Calculated properties

When a lead-for-iron substitution in potassium thallium iron oxide K2TlFeO4 in I-4 (1 of 4 replaced) is calculated with r²SCAN50 (remark: not the ground state), the total spin magnetic moment of the cell is 14 μB and the largest on-site spin moment is 4.319 μB.

When Mg3Au4Zn in P4/mmm is calculated with r²SCAN+SOC, the density of states within about 0.2 eV of the Fermi energy is 0.240 states/eV per atom.

We ran HSE06 on a two-dimensional crystal of hafnium tin platinum selenide Hf2Sn2PtSe10 in Cm (2L) and found that its E_vac − E_VBM is 6.18 eV.

When Ga substituting for Zn in Cd4ZnO5 in R3m (1 in 4) is calculated with HSE06, the energy of substitution is -1.01 eV.

When Ge4BiSb3S4Te6 in Cm is calculated with HSE06, the calculated band gap E_g is 0.72 eV.

When a zirconium-for-lanthanum substitution (4-fold site) in La-Rh compound La3Rh2 in R-3 (1 of 18 replaced) is calculated with HSE06, the energy of substitution is 0.61 eV.

When Ca substituting for Ba (site 2 of 2) in 6H-BaFeO3 in P63/mmc (1 in 6) is calculated with r2SCAN, the density of states within about 0.4 eV of the Fermi energy is 0.228 states/eV per atom, the spin polarization P close to the Fermi level is -92.43 %, the total spin magnetic moment of the cell is 20 μB and the largest on-site spin moment is 3.748 μB.

When a neutral hydrogen interstitial in Ru-Rh compound RuRh2 in P-3m1 (Ru-rich limit, 27-atom supercell) is calculated with WC (remark: doubtful: it includes the strain energy of another functional's geometry), the defect formation energy is -0.11 eV.

We ran r2SCAN on a neutral Al vacancy in RbAlC2O6 in R-3 (40-atom cell) and found that its total spin magnetic moment of the cell is 3 μB and its largest on-site spin moment is 0.224 μB.

When a neutral bismuth-site vacancy (next to 3 I, 2 S and 1 Te) in a sheet of Bi2STeI2 (pure-element reservoirs, 36-atom supercell) is calculated with HSE06, the defect formation energy is 2.24 eV.

When Mo8Ga40Ge in R-3 is calculated with HSE06, the calculated E_LUMO − E_HOMO is 0.000 eV.

We ran HSE06 on a neutral indium-on-copper antisite (site 2 of 2) in ordered Cu3In0.5Ga0.5 in P-6m2 (24-atom simulation cell) and found that its density of states within about 0.4 eV of the Fermi energy is 0.240 states/eV per atom.

When a neutral Hf-on-Ni antisite in HfZrNi4 in F-43m (24-atom cell, from the pure elements) is calculated with TM (remark: doubtful: it includes the strain energy of another functional's geometry), the defect formation energy is 0.91 eV.

We ran HSE06 on a germanium-for-aluminum substitution (site 4 of 4) in Ga4Al4As7Sb in Cm (1 of 8 replaced) (remark: doubtful) and found that its calculated maximum gap around the Fermi energy is 0.422 eV, its total spin magnetic moment of the cell is 0.001 μB and its largest on-site spin moment is 0.000 μB.

We ran PBEsol+DMFT on calcite-type TiBO3 in R-3c and found that its long-time d-shell moment in the paramagnet (maximum over sites) is 0.977 μB and its maximum equal-time d-shell moment is 1.314 μB.

We ran DD-RSH-CAM on a hafnium-for-yttrium substitution in β-yttrium disilicate in C2/m (1 of 6 replaced) (remark: doubtful: differences from other cells or methods may come from unequal k-meshes, smearings or other settings) and found that its largest on-site spin moment is 0.372 μB.